First-principles data

Within r²SCAN, SrNiIrAl$_5$ in Imm2 is found to have a real permittivity ε′ at 633 nm of -5.1 and a dielectric loss factor ε″ at 633 nm wavelength of 14.
Within r²SCAN, Y$_3$Rh$_2$B$_2$N$_3$ in I4/mmm is found to have a real permittivity ε′ at 633 nm of 5.3 and a dielectric loss factor ε″ at 633 nm wavelength of 6.2.
Within r²SCAN, Ca4CuAu in C2/c is found to have a real permittivity ε′ at 633 nm of -8.9 and a dielectric loss factor ε″ at 633 nm wavelength of 8.3.
MnPt2Au in P4/mmm was studied in r²SCAN, where its real permittivity ε′ at 633 nm equals 5.4 and its dielectric loss factor ε″ at 633 nm wavelength equals 33.
La$_2$YRh$_4$As$_3$ in P-4m2 was studied in r²SCAN, where its real permittivity ε′ at 633 nm equals 11 and its dielectric loss factor ε″ at 633 nm wavelength equals 19.
Within r²SCAN, Ni2AlSi3 in C2221 is found to have a real permittivity ε′ at 633 nm of 10 and a dielectric loss factor ε″ at 633 nm wavelength of 15.
NiRh$_2$Se$_4$ in C2/m was studied in r²SCAN, where its real permittivity ε′ at 633 nm equals 2.8 and its dielectric loss factor ε″ at 633 nm wavelength equals 20.
Within r2SCAN+U, Cu$_3$V$_4$O$_{12}$ in Im-3 is found to have a real permittivity ε′ at 633 nm of 11 and a dielectric loss factor ε″ at 633 nm wavelength of 7.4.
TiZnSn in Amm2 was studied in r²SCAN, where its real permittivity ε′ at 633 nm equals 3.6 and its dielectric loss factor ε″ at 633 nm wavelength equals 23.
Within r²SCAN, HfZr$_2$Zn in P4/mmm is found to have a real permittivity ε′ at 633 nm of -8.4 and a dielectric loss factor ε″ at 633 nm wavelength of 25.
In$_3$Ga$_2$ in P4/mbm was studied in r²SCAN, where its real permittivity ε′ at 633 nm equals -43 and its dielectric loss factor ε″ at 633 nm wavelength equals 20.
MgZr6Bi2 in P-62m was studied in r²SCAN, where its real permittivity ε′ at 633 nm equals 1.0 and its dielectric loss factor ε″ at 633 nm wavelength equals 21.
Sc$_3$HfAl$_8$ in P3m1 was studied in r²SCAN, where its real permittivity ε′ at 633 nm equals 2.2 and its dielectric loss factor ε″ at 633 nm wavelength equals 30.
CaMg$_3$Ag$_2$ in P6/mmm was studied in r²SCAN, where its real permittivity ε′ at 633 nm equals -14 and its dielectric loss factor ε″ at 633 nm wavelength equals 9.2.
ZnGa$_5$O$_8$ in F-43m was studied in r²SCAN, where its real permittivity ε′ at 633 nm equals 0.24 and its dielectric loss factor ε″ at 633 nm wavelength equals 0.86.
Within r²SCAN, CaZn$_8$ in I4/mmm is found to have a real permittivity ε′ at 633 nm of -31 and a dielectric loss factor ε″ at 633 nm wavelength of 21.